YTi5Al4 (P4/mmm), on the lattice of YSc5Al4; BEEF-vdW; total magnetic moment per atom: 0.3 Bohr magnetons per atom
CrAu5 (Cmmm, orthorhombic), -1.5% biaxial strain in the (001) plane; r²SCAN+rVV10; total magnetic moment per atom: 0.0 Bohr magnetons per atom
MnCoPtAl (F-43m, cubic); PBEsol; total magnetic moment per atom: 1.2 Bohr magnetons per atom
Sr2Fe2OS2H2 (I4/mmm, tetragonal); TM; total magnetic moment per atom: 0.8 Bohr magnetons per atom
hexagonal InFeO3, at 9 GPa; r2SCAN (remark: not the ground state); total magnetic moment per atom: 1.0 Bohr magnetons per atom
BaCuO2 (Cmcm, orthorhombic); mBEEF; total magnetic moment per atom: 0.2 Bohr magnetons per atom
CaNi4O8 (R-3m, rhombohedral), -1.5% uniaxial strain along [0001]; rev-vdW-DF2+U; total magnetic moment per atom: 0.2 Bohr magnetons per atom
VO2(R), at 5 GPa; HSE06; total magnetic moment per atom: 0.3 Bohr magnetons per atom
MnPb (P213); optB86b-vdW; total magnetic moment per atom: 1.8 Bohr magnetons per atom
Y2Mn2CoCuGe4 (C222); optB88-vdW; total magnetic moment per atom: 0.7 Bohr magnetons per atom
orthorhombic CuGeO3 (Pmma, orthorhombic); HSE06+D3(BJ) (remark: not the ground state); total magnetic moment per atom: 0.2 Bohr magnetons per atom
VFeRhPt (Pmmm, orthorhombic), +1% uniaxial strain along [001], other dimensions held; r2SCAN (remark: doubtful); total magnetic moment per atom: 0.4 Bohr magnetons per atom
TiFeCuIn (F-43m, cubic); OFR2 (remark: not the ground state); total magnetic moment per atom: 0.4 Bohr magnetons per atom
V3S5Se (P3m1, trigonal); optPBE-vdW; total magnetic moment per atom: 0.3 Bohr magnetons per atom
FeNiP (P-62m), +5.4% shear strain between [11-20] and [0001]; AM05+SOC; total magnetic moment per atom: 0.4 Bohr magnetons per atom
Co2PdPt5 (I4/mmm, tetragonal), +2.4% uniaxial strain along [001], other dimensions held; AM05; total magnetic moment per atom: 0.8 Bohr magnetons per atom